| crystal | space group | system | functional | remark | result |
|---|---|---|---|---|---|
| amorphous SiO2 slab bearing 4.1 OH per square nanometer of surface | - | band of the O-H stretch of hydrogen-bonded OH bonded to Si (one mode per cell) at the reacting site before the step O-H* + O-HfBr3* → (O)2HfBr2* + HBr (earlier: HfBr4 binds at O-H and loses Br as HBr), simulation cell of 1.5 nm² | DFT (PBEsol) | not checked against measurements; one small patch, and a learned potential made the glass | infrared intensity per cell for polarization perpendicular to the surface 67 km/mol |
| the reaction CH2OH* → HCHO* + H* on Al/Cu-terminated θ-CuAl2(101) | - | - | r2SCAN+rVV10//rev-vdW-DF2 | the same calculation in rev-vdW-DF2 missed its lab check | activation barrier relative to the adsorbed reactant 0.67 eV |
| S segregated to the coincidence interface between Mo(110) and N-terminated wurtzite AlN(000-1) | - | areal solute density 1/0.84 nm⁻², commensurate 6:5 surface cells, θ = 19.5°, ε(AlN) = 1.4%, -0.6% | r2SCAN meta-GGA | not checked against measurements; an idealized interface, with no sites tried inside the AlN; includes a transfer of charge that parted faces wouldn't have | free-surface segregation energy, solute on the AlN fracture surface, referenced to a substitutional site in bulk molybdenum (negative if bound) -2.78 eV |
| amorphous In-Ga-Zn-O (In:Ga:Zn = 2:1:3) | - | Ga atom (with a share of the trapped electrons; neighbours O at 1.87, 1.88 and 1.91 Å; nearest metal In at 2.58 Å; 2.49 Å from the defect) at interstitial H (charge -1; as a hydroxyl; nearest metals Zn at 2.4 Å, Ga at 2.5 Å, Ga at 2.5 Å, Ga at 2.6 Å and Zn at 3.3 Å) | r2SCAN meta-GGA | a learned potential made the glass; metals trap two of the electrons, and in HSE06 such forms are almost never as stable as charge +1; includes a lasting rearrangement of the glass | ns(defect) − ns(no defect) within the same atom's sphere 0.08 |
| HfO2 (polar orthorhombic Pca2₁) doped with Gd on 12.5% of the cation sublattice and charge-balanced by vacancies on 3.12% of O sites | - | (111) thin film, in-plane biaxial strain -2%, one Hf28Gd4O62 quasirandom supercell, homogeneous ferroelectric switching along the Pbcm path in which O²⁻ penetrates the cation planes | DFT-LDA | the same calculation in r2SCAN+rVV10 missed its lab check; real films switch at far lower fields | homogeneous-switching coercive field from the path's steepest slope, forward 23.2 MV/cm; Ec (intrinsic, max. path slope, backward) 27.3 MV/cm |
| amorphous In-Ga-Zn-O (In:Ga:Zn = 1:3:2) | - | O atom (bonded to 1 Ga and 3 Zn; 3.02 Å from the defect) at an O vacancy holding one H (charge -1; as H on metal; the missing O was bonded to 2 Ga and 2 Zn; nearest metals Ga at 1.8 Å, Zn at 2.2 Å, Ga at 2.4 Å, Zn at 3.3 Å and Ga at 3.6 Å) | r2SCAN meta-GGA | not checked against measurements; a learned potential made the glass; metals trap two of the electrons, and in HSE06 such forms are almost never as stable as charge +1; without the cell's charged background, about 0.2 eV higher per unit of positive charge; with the core hole its sign may differ | initial-state O 1s core-level binding energy shift relative to the O average in the defect-free film -0.55 eV; O 1s binding energy shift in the initial-state approximation, relative to the same atom without the defect -0.11 eV |
| Ta2N | P-31m | Bi-on-N substitution, lowest-energy inequivalent site | r2SCAN meta-GGA | - | Bi Bader charge -1.01 e; atomic magnetic moment of bismuth 0 Bohr magnetons; relaxation volume ΔV_rel 28.2 Å3; minimum Bi-Ta distance 2.55 angstrom; minimum Bi-N distance 2.98 angstrom |
| bare Cu2O(111) surface | - | C atom (in C2H6Ga; bonded to 3 H and Ga; one of 2 alike) of reacted GaMe3 (split into C2H6Ga (on O) and CH3O (with O from the slab, with no bond to the surface)), at a coverage of 0.81/nm² | r2SCAN on r2SCAN+rVV10 geometries | another termination may be more stable; the surface is metastable, as it has a lower form; includes a rearrangement of the slab; other products may be lower | C Bader charge (ground state) -0.44 e; Bader charge on C in the core-hole state, including the charge of the hole -1.21 e; Bader electrons gained by the adsorbate upon core-hole creation (overestimates the charge transfer) 0.13 |
| anatase TiO2 | - | Mn-on-Ti substitution, charge +1, spin 2, about Cs symmetry, nucleus: O with 1 Mn at 1.88 Å and 2 Ti at 1.95 Å, 1.88 Å from the atom with the most spin | DD-PBE0 on HSE06 geometries | a lower, rearranged state exists; a state with opposed spins is lower; the ground state is unsure | ¹⁷O A_iso -0.04 MHz; anisotropic ¹⁷O hyperfine coupling constant b (A∥ = a + 2b) 2.39 MHz; ¹⁷O quadrupole coupling constant 3.02 MHz; Voronoi spin population of the atom 0.013 electrons |
| hydroxylated α-Al2O3(0001), with 15.3 bridging OH per nm² | - | gain peak (mostly the bend of OH bonded to two Al and Hf) in the infrared difference spectrum (after less before, reacting groups only, field normal to the surface, 20 cm-1 line width) of the step O-H* + HfBr4 → O-HfBr3* + HBr, 1.4 nm² cell | r2SCAN+rVV10 | such values missed their lab check in r2SCAN+rVV10; the product may have lower forms | vibrational frequency in the harmonic approximation 1112 cm⁻¹ |
| hydroxylated bixbyite In2O3(111) (3.4 bridging OH per nm²) with adsorbed SF6 | - | intact molecule, surface coverage 0.56 nm^-2 | RPBE-D3//r2SCAN+rVV10 | not checked against measurements | E_slab+ads − E_slab − E_ads,free -0.25 eV |
| SiC | F-43m | Ni_Si at the C core of the 90° Shockley partial dislocation, Burgers vector 1/6⟨112⟩, line along ⟨110⟩, glide plane (111), core structure: glide set, with the double-period reconstruction, one defect per 12.3 Å of line | r2SCAN meta-GGA | - | dNN(Ni) at the dislocation core, q = 0 1.88 angstrom; Loewdin partial charge of the nickel atom at the dislocation core, for overall defect charge 0 1.00 e; Hirshfeld moment on the Ni atom at the dislocation core (q = 0) 0.93 Bohr magnetons; core-centre distance of the minimum-energy site, charge 0 0.7 angstrom; excess Voronoi volume of its most stable site in the clean dislocation core, for charge state 0 5.1 % |
| (01-12) surface of α-AlF3 at its pentacoordinate site | - | ligand transfer F* + SiBr4 → Br* + SiFBr3, which hands Br to a top Al atom (originally bonded to 5 F), cell area 1.92 nm² | RPBE//r2SCAN+rVV10 | r2SCAN+rVV10 missed its lab check on barriers | Ea from the initial state of the path 0.86 eV; transition state energy with respect to the separated reactants 1.24 eV; activation energy of the reverse reaction, measured from the adsorbed products 0.04 eV |
| amorphous In-Ga-Zn-O (In:Ga:Zn = 5:1:6) | - | In atom (bonded to 6 O at 2.13 to 2.36 Å), no defects, quench #7 | LAK on r2SCAN geometries | such values missed their lab check, which had only other elements; a learned potential made the glass | ¹¹⁵In nuclear quadrupole coupling constant (C_Q) 218 MHz |
| amorphous phase of Al2SiO5 | - | reaction Al-O + NH3 → Al-NH2 + H-O of one molecule with one Al-O bond, at one 1.72 Å bond picked for a low transition state and for a low product, with the attacked Al bonded to 4 O, and the leaving O to 2 Al at an angle of 169° to the bond, with the molecule beside it, before it reacts | r2SCAN+rVV10 | a learned potential made the glass; other bonds change too | r(Al_attacked–O_leaving) 1.74 angstrom; Al(attacked)–N(molecule) distance 3.35 angstrom; distance d(N–H) between the molecule's N and the H being transferred 1.03 angstrom; separation between the departing oxygen and the hydrogen being transferred 2.45 angstrom |
| surface reaction CHCHCHCCH* + O* ⟶ CHCCHCHC* + OH* on the Cu(111) slab | - | - | rev-vdW-DF2 | - | C–H distance in the transition state, breaking bond 1.40 angstrom; dTS(H-O), forming bond 1.27 angstrom; absolute value of the transition-state imaginary frequency, frozen slab 1598 cm⁻¹; net Bader charge of the adsorbate at the transition state -1.81 e; E_ZPE(TS) − E_ZPE(IS) -0.14 eV |
| ZnF2(110) | - | reaction Zn* + F* + Hacnac(g) → Zn(acnac)* + HF(g) (acnac = 4-iminopent-2-en-2-olate) at a top Zn atom (originally bonded to 5 F), 1.65 nm² cell | HSE06-D3(BJ)//r2SCAN+rVV10 | not checked against measurements | ΔE_uptake of the ligand -0.60 eV |
| ZrSi2 | Cmcm | helium trapped by the silicon vacancy, symmetry-distinct Si site of lowest energy, 4 He–Zr and 6 He–Si contacts | r2SCAN meta-GGA | - | He Bader charge -0.11 e; volume of the He atom's Bader basin 5.9 Å3 |
| splitting of SiH3N(CH3)2* into N(CH3)2* and SiH3* on the silicon-terminated (10-12) face of NbSi2 already carrying 9.1 adsorbed chlorine atoms per square nanometer | - | A = 1.53 nm² | RPBE//rev-vdW-DF2 | the surface itself rearranges; an adsorbed state may be short-lived; the layer has a lower arrangement that the search missed; the layer rearranges into a higher form than its reference, and a lower one may exist; the search may have missed a lower arrangement of the layer; may include a further rebuilding of the surface; the reactant is unbound in this method, so this means little | activation barrier relative to the adsorbed reactant 2.11 eV |
| InAs | F-43m | uniaxial tension along [100] superimposed on a constant hydrostatic tensile stress of 2 GPa, other stress components relaxed, stress and strain relative to the hydrostatic state | RPBE | not checked against measurements | ideal tensile strength σ_ideal at the first Cauchy stress maximum 9.97 GPa; nominal tensile strain at the stress maximum 35 % |
| the reactant complex of the gas-phase abstraction MoH2(EtCp)2 + NH2 → MoH(EtCp)2 + NH3 | - | doublet | r2SCAN-D4//ωB97X-D3(BJ) | not checked against measurements | ΔH_298 with respect to the isolated reactants -13.5 kJ mol⁻¹ |
| gaseous MnI2 | - | name: manganese diiodide | G0W0@ωB97X-D3(BJ)//ωB97X-D3(BJ) | not checked against measurements | binding energy of occupied level 1 counted down from the HOMO, degenerate levels counted once 9.7 eV; binding energy of occupied level 2 counted down from the HOMO, degenerate levels counted once 10.0 eV; binding energy of occupied level 3 counted down from the HOMO, degenerate levels counted once 10.1 eV; binding energy of occupied level 4 counted down from the HOMO, degenerate levels counted once 10.2 eV; binding energy of occupied level 5 counted down from the HOMO, degenerate levels counted once 10.7 eV; binding energy of occupied level 6 counted down from the HOMO, degenerate levels counted once 11.4 eV |
| Mg3CdTe4 | P-43m | Bi-on-Te substitution, chemically ordered alloy | r2SCAN+rVV10 with HSE06 band edges | spin-orbit coupling matters here, and is left out; the host's gap may be too narrow; this method missed its lab check | (1+/0) thermodynamic transition level above the valence band edge 0.59 eV; (1+/0) thermodynamic transition level below the conduction band edge 2.16 eV; (0/1-) thermodynamic transition level above the valence band edge 1.21 eV; (0/1-) thermodynamic transition level below the conduction band edge 1.55 eV |
| polar orthorhombic (Pca21) HfO2 with Y on 12.5% of the cation sites and W on 6.25% of the cation sites | - | stress-free, one quasi-random Hf26Y4W2O64 cell, uniform polarization reversal with oxygen crossing the cation planes, through Pbcm | HSE06 on r2SCAN+rVV10 geometries | not checked against measurements | polarization reversal barrier 205.3 meV per formula unit |